Computed values

Q: What does r²SCAN+rVV10 give for NaMoAs (sodium molybdenum arsenide) (P2_1/m)?
A: The bulk modulus K is 45 GPa.

Task: estimate the r2SCAN meta-GGA result for K2Au3Te3 (potassium gold telluride) (P-62m).
Answer: calculated energy gap 0.00 eV